{"compound": "triclinic C26H12S8", "space_group": "P-1", "method": "mBEEF", "remark": "doubtful: it includes the strain energy of another functional's geometry", "heat of formation [eV per atom]": 0.07}
{"compound": "In5GaSb3As3", "space_group": "Cm", "method": "r²SCAN", "average volume per atom [Å³/atom]": 30.7}
{"compound": "Nb2NiBi", "space_group": "P21/m", "system": "+0.5% biaxial strain in the (010) plane", "method": "AM05", "calculated Eg [eV]": 0.00}
{"compound": "tetragonal NbRu5CoAl5", "space_group": "I-4m2", "method": "r²SCAN", "compression modulus [GPa]": 222}
{"compound": "tetragonal BaSr2ZnSb2O", "space_group": "I4mm", "method": "GGA-PBEsol", "heat of formation [eV per atom]": -1.11}
{"compound": "orthorhombic Mg2Zn3S2Se3", "space_group": "Imm2", "method": "PET-OMat-S (machine-learned potential)", "compression modulus [GPa]": 55}
{"compound": "orthorhombic indium oxide (In2O3)", "space_group": "Cmcm", "method": "r²SCAN", "effective mass of electrons [m0]": 0.15, "expt.": "In2O3 (cubic, Ia-3): electron mass = 0.3 m_e"}
{"compound": "orthorhombic BaFeNiP2", "space_group": "F222", "method": "HSE", "remark": "doubtful: the cell isn't fully relaxed", "electronic DOS in a window of about ±0.4 eV centered on the Fermi energy [states/eV per atom]": 0.144, "spin polarisation near the Fermi level [%]": -30.64, "highest spin magnetic moment among all atomic sites [μB]": 3.240}
{"compound": "hexagonal Fe3Pb", "space_group": "P6_3/mmc", "method": "r²SCAN", "electronic DOS in a window of about ±0.2 eV centered on the Fermi energy [states/eV per atom]": 0.575, "spin polarisation near the Fermi level [%]": -42.14, "highest spin magnetic moment among all atomic sites [μB]": 2.827}
{"compound": "rhombohedral In2Ga2S3Se", "space_group": "R3m", "method": "r²SCANh", "calculated direct gap Eg,dir [eV]": 1.760}
{"compound": "hexagonal ScFe5", "space_group": "P6/mmm", "system": "+1.5% shear deformation between [1-100] and [11-20]", "method": "MACE-MPA-0 (machine-learned potential)", "elastic strain energy [meV per atom]": 0.727, "shear stress τ [GPa]": 1.142}
{"compound": "CuAuSn", "space_group": "I4/mmm", "system": "+1.2% uniaxial strain along [100]", "method": "HSE", "electronic DOS in a window of about ±0.2 eV centered on the Fermi energy [states/eV per atom]": 0.246, "elastic strain energy [meV per atom]": 0.784, "tension-positive uniaxial stress [GPa]": 1.188}